Formula  Symmetry  Case  Theory  Remark  Theoretical band gap [eV]  experiment
AlCTi2 MAX phase  P63/mmc, No. 194  +1.5% biaxial strain in the (10-10) plane  vdW-DF-C09  -  0.00  unstrained AlCTi2 (MAX phase, P63/mmc): band gap 0 eV (a metal, no gap)
SiW7  Fmmm, No. 69  -  GGA-PBEsol  doubtful: it relaxed to a cell whose proportions differ from the given one's by over 8%  0.00  -
O8PbZn7  P3m1, No. 156  +3% biaxial strain in the (0001) plane  MS1  -  1.26  -
TaSe2 (tantalum(IV) selenide)  P42/mnm, No. 136  -  r²SCAN  -  0.00  TaSe2 (phase not stated): band gap 0 eV (a metal, no gap)
LaPb3Se4  Cmmm, No. 65  -  GGA-PBEsol  -  0.00  -
PtCu6In  P-6m2  -  r²SCAN  -  0.00  -
ordered Mg0.75Cd0.25S  P-43m, No. 215  -  r²SCAN  -  3.29  -
Na2HgSnS2Te2  Fmm2  -  MS1  -  0.27  -